First-principles data

| Crystal | Space group | System | Method | Density of states within about 0.4 eV of the Fermi level [states/eV per atom] | Spin polarisation near the Fermi level [%] | Largest spin moment on one atom [μB] |
|---|---|---|---|---|---|---|
| PtPd3Fe4 | I4/mmm | spins ferromagnetic | rMS-RPBEl | 0.634 | -49.40 | 3.054 |